First-principles data

mBJ run on C₁₀H₁₄O₄Pt in P1̄, at 3 GPa finished: calculated smallest direct gap = 2.690 eV
AM05 run on R-Nb2O5 in C2/m, +1.5% biaxial strain in the (100) plane finished: calculated smallest direct gap = 2.951 eV [observed: unstrained Nb2O5 (orthorhombic, Pbam): band gap 3.5 eV]
HSE06 run on lutetium tantalate in Cmc2₁, +1% uniaxial strain along [001] finished: calculated smallest direct gap = 5.346 eV
TPSS run on HfZr₂SiC₄ in P3m1, at 2.5 GPa finished: calculated smallest direct gap = 0.953 eV
r²SCAN run on ordered Mg₀.₅Hg₀.₅Te in Pmn2₁, +1.5% uniaxial strain along [010], other dimensions held finished: calculated smallest direct gap = 0.901 eV
HSE06+D3(BJ) run on C₁₀H₆O₆ in C2/c finished: calculated smallest direct gap = 3.516 eV
r²SCAN+D3(BJ)-ATM run on C₂₈H₁₂F₄N₄O₂S₂ in P1̄ finished: calculated smallest direct gap = 0.390 eV
DD-PBE0 run on ordered In₀.₂₅Al₀.₇₅As₀.₅P₀.₅ in P3m1 finished: calculated smallest direct gap = 2.238 eV